rhombohedral InGaO3 (indium gallium oxide) (R-3), under biaxial strain of -1.6% in the (0001) plane / PBE+D3(BJ) / hole mass (harmonic mean over directions): 1.473 m_e